1. GeSi2 (space group P3m1), -2.4% biaxial strain in the (11-20) plane: revPBE theoretical E_gap 0.25 eV
2. ZrSiC2 (space group R3m), +4.5% biaxial strain in the (0001) plane, other dimensions held: PBEsol+SOC theoretical E_gap 1.10 eV
3. HgZnNCl (space group P3m1), on the lattice of CdZnNCl: PET-OMat-S+D3(BJ) (machine-learned potential) wavenumber of the lowest-lying optical phonon at the Brillouin zone centre (negative if imaginary) 24.48 cm^-1
4. Cs2AgGaCl6 (space group P-3m1), +1.6% uniaxial strain along [0001]: DFT (PBE) energy relative to the unstrained structure 0.507 meV atom⁻¹, tension-positive uniaxial stress 0.462 GPa